Simulation summary

Cu, (110) film, about 9 Å thick, with Ni for the outermost Cu | DFT-LDA | spin polarisation in the vicinity of the Fermi level: -40.31 % | largest on-site spin moment: 0.265 μ_B
ordered NiGaS₂Br₀.₅Cl₁.₅, sheet | DFT (PBEsol) (remark: doubtful) | spin polarisation in the vicinity of the Fermi level: 3.34 %
half-Heusler AsMnNi(110), 10.0 Å thick layer | DFT (PBE) (remark: doubtful: the average over energy may be far from the value at the Fermi level itself, and can even change the other way) | spin polarisation in the vicinity of the Fermi level: 69.46 %
CoMn₂Pd(110) (P4/mmm), 4.1 Å thick layer | DFT (PBEsol) (remark: doubtful) | spin polarisation in the vicinity of the Fermi level: -5.40 %
CCr₂N (P3̄m1) | DFT (PBE) | spin polarisation in the vicinity of the Fermi level: 40.53 %
FeMn, (101) film, ~8 Å slab cut parallel to {111} of the cubic parent structure, with Co occupying the outermost Mn sites | DFT (PBEsol) (remark: doubtful) | spin polarisation in the vicinity of the Fermi level: 2.78 % | largest on-site spin moment: 1.732 μ_B
beta-Cl₃Ti, Zr_{Ti}, 16.7% Zr-doped | DFT-LDA (remark: doubtful: the k-mesh, or the interpolation on it, may be too coarse) | spin polarisation in the vicinity of the Fermi level: 18.13 % | total spin moment per cell: 0.619 μ_B | largest on-site spin moment: 0.133 μ_B
L10 FePt(110) (P4/mmm), 9.5 Å thick layer | DFT (PBEsol) (remark: doubtful) | spin polarisation in the vicinity of the Fermi level: -49.98 %
tetrataenite (FeNi), (110) slab, 8.7 Å thick layer | DFT (PBEsol) (remark: doubtful) | spin polarisation in the vicinity of the Fermi level: -52.63 %
RhCu (P-6m2), (11-20) surface, 5.3 Å film | DFT (PBE) (remark: doubtful) | spin polarisation in the vicinity of the Fermi level: -34.60 % | largest on-site spin moment: 0.877 μ_B
fcc Co, Coᵢ⁰, supercell size: 27 atoms | DFT (PBEsol) | spin polarisation in the vicinity of the Fermi level: -40.71 % | largest on-site spin moment: 1.643 μ_B
NbO₆Sr₂Ti (P4/mmm), Co_{Ti}, 1 out of 4 | DFT-LDA (remark: doubtful) | spin polarisation in the vicinity of the Fermi level: -11.83 %
bcc Fe(111), 9.7 Å thick layer | DFT (PBEsol) (remark: doubtful) | spin polarisation in the vicinity of the Fermi level: 15.09 %
awaruite (FeNi₃), (111) slab, 8.0 Å thick layer | WC (remark: doubtful) | spin polarisation in the vicinity of the Fermi level: -65.62 %
Co₃Fe(112̄0) (P6̄m2), 7.4 Å thick layer | r2SCAN meta-GGA (remark: doubtful) | spin polarisation in the vicinity of the Fermi level: -54.60 %
CuMgO₆Zn₄ (P3m1), Al_{Zn} (site 4 of 4), 25% Al-doped | DFT (PBE) | spin polarisation in the vicinity of the Fermi level: -21.11 % | total spin moment per cell: 0.187 μ_B | largest on-site spin moment: 0.141 μ_B
L11 NiCu (R-3m), (11-20) surface, 4.9 Å film | DFT (PBEsol) (remark: doubtful) | spin polarisation in the vicinity of the Fermi level: -62.24 % | largest on-site spin moment: 0.465 μ_B
Au₂Ti, (001) film, ~13 Å thick | WC (remark: doubtful) | spin polarisation in the vicinity of the Fermi level: 15.02 %
Co₂CrSi (Fm3̄m), As_{Si}, 1 out of 8 | DFT (PBE) (remark: doubtful: the average over energy may be far from the value at the Fermi level itself, and can even change the other way) | spin polarisation in the vicinity of the Fermi level: 76.32 %
BiBr₂CrS₂ (Pmm2), sheet, thickness of 2 layers | r2SCAN meta-GGA | spin polarisation in the vicinity of the Fermi level: 99.56 % | largest on-site spin moment: 3.124 μ_B
Al, (10-10) film, approx. thickness 7 Å, Ru instead of the outermost Al | DFT (PBE) | spin polarisation in the vicinity of the Fermi level: -19.71 % | largest on-site spin moment: 0.342 μ_B
Co₂Zr (Fd3̄m), Co_{Zr}⁰, supercell size: 24 atoms | DFT (PBEsol) | spin polarisation in the vicinity of the Fermi level: -29.21 % | largest on-site spin moment: 1.160 μ_B
GdPd₃(111) (Pm3̄m), 7.1 Å thick layer | DFT (PBEsol) (remark: doubtful) | spin polarisation in the vicinity of the Fermi level: 7.23 %
VRu2Fe (Fm-3m) | DFT (PBEsol) (remark: doubtful: the average over energy may be far from the value at the Fermi level itself, and can even change the other way) | spin polarisation in the vicinity of the Fermi level: -17.43 %